First-principles data

formula  space group  system  theory  remark  top optical phonon [cm-1]
YSc2AlN4  R-3m, rhombohedral  at a pressure of 9 GPa  r²SCAN  without LO-TO splitting  715
Fr3ScF6  I4/m  on the lattice of Fr3LuF6  GGA-PBEsol  without LO-TO splitting  464
Y2PdAg  P4/mmm  +1% biaxial strain in the (110) plane  optPBE-vdW  without LO-TO splitting  160
InGeSbSe4  R3m, rhombohedral  +2.25% shear deformation between [11-20] and [0001]  r2SCAN+rVV10  without LO-TO splitting  220